According to harmonic transition-state theory on optB88-vdW//rev-vdW-DF2, the reaction Ti(N(CH3)2)3(Cp)* → Ti(N(CH3)2)3* + (Cp)* on Si-terminated C54-TiSi2(111) (remark: the same calculation in rev-vdW-DF2 missed its lab check on barriers; the surface itself rearranges; a much lower path may exist; DFT didn't follow the whole path) has a log10 of the reverse rate constant in s⁻¹ at 300 °C, per site at unit coverages of 2.1. At the harmonic transition-state theory on optB88-vdW//rev-vdW-DF2 level, Si3H8* → SiH3SiH2* + SiH3* on the Si-terminated ZrSi2(021) surface (c < a < b) (remark: the same calculation in rev-vdW-DF2 missed its lab check on barriers; the saddle is mainly another motion than the bond's breaking) shows a log10 of the reverse rate constant in s⁻¹ at 300 °C, per site at unit coverages of -2.5 and a log10 of the reactive sticking coefficient at 300 °C of -0.5. According to harmonic transition-state theory on optB88-vdW//rev-vdW-DF2, the I-transfer step from adsorbed MoI3 to the Mo(321) surface, MoI3* → MoI2* + I* (remark: the same calculation in rev-vdW-DF2 missed its lab check on barriers) has a log10 of the reverse rate constant in s⁻¹ at 300 °C, per site at unit coverages of 10.5. At the harmonic transition-state theory on optB88-vdW//rev-vdW-DF2 level, H transfer from adsorbed N2H4 to adsorbed acac, giving Hacac* + NH2NH*, on Ru(0001) (Hacac: acetylacetone (enol), acac: acetylacetonate) (remark: the same calculation in rev-vdW-DF2 missed its lab check on barriers; close to its periodic image, so may depend on the cell's size) shows a log10 of the reverse rate constant in s⁻¹ at 300 °C, per site at unit coverages of 11.1. At the harmonic transition-state theory on RPBE//rev-vdW-DF2 level, dissociation of adsorbed SiH3Br into SiH2Br* and H* on Si-terminated t-WSi2(112) (tetragonal) shows a log10 of the reverse rate constant in s⁻¹ at 300 °C, per site at unit coverages of -2.6 and a log10 of the reactive sticking coefficient at 300 °C of -9.8. At the harmonic transition-state theory on RPBE//rev-vdW-DF2 level, chain-C6(ad) → CCCCC(ad) + C(ad) on the Si termination of CoSi2(111) (chain-C6: a chain of bare carbon atoms) (remark: the surface itself rearranges; a lower minimum than the products' lies just after the saddle) shows a log10 of the reverse rate constant in s⁻¹ at 300 °C, per site at unit coverages of 9.3. According to harmonic transition-state theory on RPBE//rev-vdW-DF2, the reaction dmap* → CH3N(CH3)CH2C(CH3)O* + H* on Ni/Si-terminated NiSi(111) precovered with 10.4 O per nm² (1.16 nm² cell, dmap: 1-dimethylamino-2-propoxide) (remark: the surface itself rearranges; the layer rearranges into a lower form than its reference; the layer has a lower arrangement that the search missed; the search may have missed a lower arrangement of the layer; may include a further rebuilding of the surface; may be too fast, as any rise to the separated fragments isn't counted) has a log10 of the reverse rate constant in s⁻¹ at 300 °C, per site at unit coverages of -3.1. According to harmonic transition-state theory on optB88-vdW//rev-vdW-DF2, the reaction Mo(NH3)Cl4* → MoCl4* + NH3* on Mo/N-terminated β-Mo2N(001) (remark: the same calculation in rev-vdW-DF2 missed its lab check on barriers; the program warned about an electronic state; only an estimate, as no saddle converged) has a log10 of the reverse rate constant in s⁻¹ at 300 °C, per site at unit coverages of 1.9. According to harmonic transition-state theory on RPBE//rev-vdW-DF2, Cl abstraction from CuCl* by Al(CH3CH(CH2)CH3)2* to produce Cu* and Al(CH3CH(CH2)CH3)2Cl* on the Al-terminated θ-CuAl2(001) slab (remark: the surface itself rearranges; the saddle has no imaginary mode on a rigid slab) has a log10 of the reverse rate constant in s⁻¹ at 300 °C, per site at unit coverages of 5.6. According to harmonic transition-state theory on RPBE//rev-vdW-DF2, the conversion of the SiCl3OC(CH3)(CHC(CH3)(O)) adsorbate to acetylacetonate and SiCl3 adspecies at the Si-terminated (011) face of IrSi (Miller indices for a unit cell with b < a < c) (acac: acetylacetonate) has a log10 of the reverse rate constant in s⁻¹ at 300 °C, per site at unit coverages of -5.9 and a log10 of the reactive sticking coefficient at 300 °C of -18.8. At the harmonic transition-state theory on rev-vdW-DF2 level, Al/Ir-terminated IrAl(110): Al(Me-amd)I2* -> AlI2* + Me-amd* (Me-amd: N,N'-dimethylacetamidinate) (remark: this method missed its lab check on barriers) shows a log10 of the reverse rate constant in s⁻¹ at 300 °C, per site at unit coverages of 11.9 and a log10 of the reactive sticking coefficient at 300 °C of 0.0. At the harmonic transition-state theory on RPBE//rev-vdW-DF2 level, surface decomposition of CO2* to CO* + O* on the Si termination of Mo5Si3(110) shows a log10 of the reverse rate constant in s⁻¹ at 300 °C, per site at unit coverages of -3.5 and a log10 of the reactive sticking coefficient at 300 °C of -8.0. At the harmonic transition-state theory on r2SCAN+rVV10//rev-vdW-DF2 level, the reaction Ti(CH3)CpCl2* → TiCpCl2* + CH3* on Al-terminated γ-TiAl(110) (remark: the same calculation in rev-vdW-DF2 missed its lab check on barriers; the energy of spin polarization is rev-vdW-DF2's; the barrier may be far too high, as the path may not begin at the reactant's lowest pose; DFT didn't follow the whole path; the slab's lower magnetic state isn't used) shows a log10 of the reverse rate constant in s⁻¹ at 300 °C, per site at unit coverages of 1.9. According to harmonic transition-state theory on r2SCAN+rVV10//rev-vdW-DF2, IrCl* dissociation to Ir* and Cl* on Ir(111) at a preadsorbed Si coverage of 16.5 nm⁻² (slab cell with a surface area of 1.03 nm²) (remark: the same calculation in rev-vdW-DF2 missed its lab check on clean surfaces' barriers; the surface itself rearranges; the layer has a lower arrangement that the search missed; the saddle has no imaginary mode on a rigid slab; counts from the reactant's rearranged layer; the top may be too high, as its layer is in a higher form than the reactant's; the layer is metastable) has a log10 of the reverse rate constant in s⁻¹ at 300 °C, per site at unit coverages of 2.8. At the harmonic transition-state theory on RPBE//rev-vdW-DF2 level, the reaction Mo(CO)6* → Mo(CO)5* + CO* on Si-terminated tetragonal MoSi2(112) precovered with 2.4 Cl per nm² (1.65 nm² cell) shows a log10 of the reverse rate constant in s⁻¹ at 300 °C, per site at unit coverages of -1.8 and a decadic logarithm of the reactive sticking coefficient at 300 °C in the absence of blocking by the layer of -24.9. At the harmonic transition-state theory on r2SCAN+rVV10//rev-vdW-DF2 level, the reaction TaH(Cp)* → TaH* + (Cp)* on Si-terminated TaSi2(10-12) (remark: the same calculation in rev-vdW-DF2 missed its lab check on barriers; the surface itself rearranges) shows a log10 of the reverse rate constant in s⁻¹ at 300 °C, per site at unit coverages of 6.8. According to harmonic transition-state theory on RPBE//rev-vdW-DF2, the reaction SiF3CH3* → SiF2CH3* + F* on W(110) (remark: DFT didn't follow the whole path) has a log10 of the reverse rate constant in s⁻¹ at 300 °C, per site at unit coverages of 4.8 and a log10 of the reactive sticking coefficient at 300 °C of -11.5. At the harmonic transition-state theory on RPBE//rev-vdW-DF2 level, the reaction Rh(EtCp)(cod)* → Rh(cyclo[CH2CH2CHCHCH2CHCHCH])(EtCp)* + H* on Rh(111) (cod: 1,5-cyclooctadiene) shows a log10 of the reverse rate constant in s⁻¹ at 300 °C, per site at unit coverages of 3.9 and a log10 of the reactive sticking coefficient at 300 °C of -14.5. According to harmonic transition-state theory on optB88-vdW//rev-vdW-DF2, Me-amd* + H2O2* → HMe-amd* + OOH* on the Cu(111) surface (HMe-amd: N,N'-dimethylacetamidine, Me-amd: N,N'-dimethylacetamidinate) (remark: the same calculation in rev-vdW-DF2 missed its lab check on barriers) has a log10 of the reverse rate constant in s⁻¹ at 300 °C, per site at unit coverages of 11.7. At the harmonic transition-state theory on optB88-vdW//rev-vdW-DF2 level, the reaction Co(CH3CH(CH3)NCHCHNC(CH3)CH3)(iPr-dad)* → Co(iPr-dad)* + CH3CH(CH3)NCHCHNC(CH3)CH3* on Al/Co-terminated CoAl(110) (iPr-dad: 1,4-diisopropyl-1,4-diazabutadiene) (remark: the same calculation in rev-vdW-DF2 missed its lab check on barriers; the barrier may be far too high, as the path may not begin at the reactant's lowest pose) shows a log10 of the reverse rate constant in s⁻¹ at 300 °C, per site at unit coverages of -1.6. At the harmonic transition-state theory on RPBE//rev-vdW-DF2 level, the step NbI5* + Si* → NbI4* + SiI* on NbSi2(10-12) with Si termination (remark: the surface itself rearranges; a pose with a barely broken bond is lower; only an estimate, as no saddle converged) shows a log10 of the reverse rate constant in s⁻¹ at 300 °C, per site at unit coverages of -4.4. At the harmonic transition-state theory on r2SCAN+rVV10//rev-vdW-DF2 level, the elementary step SiN(CH3)2* → N(CH3)2* + Si* on the Ni-terminated (100) surface of δ-Ni2Si (axes b < a < c) (remark: the same calculation in rev-vdW-DF2 missed its lab check on barriers; the surface itself rearranges) shows a log10 of the reverse rate constant in s⁻¹ at 300 °C, per site at unit coverages of 7.2. According to harmonic transition-state theory on rev-vdW-DF2, the reaction Mo(Cp)* + H* → Mo* + CpH* on Si-terminated Mo3Si(110) (remark: this method missed its lab check on barriers; only an estimate, as no saddle converged) has a log10 of the reverse rate constant in s⁻¹ at 300 °C, per site at unit coverages of 5.6. At the harmonic transition-state theory on RPBE//rev-vdW-DF2 level, the dissociation of adsorbed SiO into adsorbed O and Si on the Si-terminated PtSi(011) surface (lattice parameters b < a < c) (remark: the surface itself rearranges) shows a log10 of the reverse rate constant in s⁻¹ at 300 °C, per site at unit coverages of 10.9. At the harmonic transition-state theory on rev-vdW-DF2 level, the conversion of Ti(CH3CH(CH2)CH3)Br3* to TiBr3* plus CH3CH(CH2)CH3* on the Al3Ti(110) slab terminated by aluminum (remark: this method missed its lab check on barriers; the program warned about an electronic state) shows a log10 of the reverse rate constant in s⁻¹ at 300 °C, per site at unit coverages of 9.0. According to harmonic transition-state theory on r2SCAN+rVV10//rev-vdW-DF2, CNH2(a) → NH2(a) + C(a), Al3Ta(110), Al termination (remark: the same calculation in rev-vdW-DF2 missed its lab check on barriers; a lower minimum than the products' lies just after the saddle) has a log10 of the reverse rate constant in s⁻¹ at 300 °C, per site at unit coverages of -0.4. At the harmonic transition-state theory on rev-vdW-DF2 level, the reaction Co(PF3)* → Co* + PF3* on Co(0001) (remark: this method missed its lab check on barriers; no saddle, as the path falls straight to the products) shows a log10 of the reverse rate constant in s⁻¹ at 300 °C, per site at unit coverages of 11.8. According to harmonic transition-state theory on RPBE//rev-vdW-DF2, the formation of NH2* and HCl* from NH3* and Cl* on the silicon-terminated TiSi(210) surface (indexed with b < c < a) has a log10 of the reverse rate constant in s⁻¹ at 300 °C, per site at unit coverages of 12.2. According to harmonic transition-state theory on optB88-vdW//rev-vdW-DF2, the elementary step AlH(CH3)2* → AlH(CH3)* + CH3* over the Al/Sc termination of Al3Sc(111) after deposition of 16.4 Al atoms per nm² (slab cell with a surface area of 1.16 nm²) (remark: the same calculation in rev-vdW-DF2 missed its lab check on clean surfaces' barriers; the surface itself rearranges; an adsorbed state may be short-lived; counts from the reactant's rearranged layer) has a log10 of the reverse rate constant in s⁻¹ at 300 °C, per site at unit coverages of 3.9. At the harmonic transition-state theory on RPBE//rev-vdW-DF2 level, the fragmentation of surface-bound [Al(CH3CH(CH2)CH3)2(acac)] into Al(CH3CH(CH2)CH3)2 and acac adsorbates on the aluminum/rhodium-terminated (110) facet of RhAl (acac: acetylacetonate) (remark: the barrier may be too low, as DFT didn't follow the whole path; DFT didn't follow the whole path) shows a log10 of the reverse rate constant in s⁻¹ at 300 °C, per site at unit coverages of 12.6 and a log10 of the reactive sticking coefficient at 300 °C of -18.4. According to harmonic transition-state theory on r2SCAN+rVV10//rev-vdW-DF2, CH3N* → CH3* + N* on Co/Si-terminated CoSi(100) (remark: the same calculation in rev-vdW-DF2 missed its lab check on barriers; the energy of spin polarization is rev-vdW-DF2's; the slab's lower magnetic state isn't used) has a log10 of the reverse rate constant in s⁻¹ at 300 °C, per site at unit coverages of 0.2. At the harmonic transition-state theory on RPBE//rev-vdW-DF2 level, surface decomposition of SiCl3CH3* to SiCl2CH3* + Cl* on the Si termination of NiSi2(111) shows a log10 of the reverse rate constant in s⁻¹ at 300 °C, per site at unit coverages of -3.0 and a log10 of the reactive sticking coefficient at 300 °C of -16.0.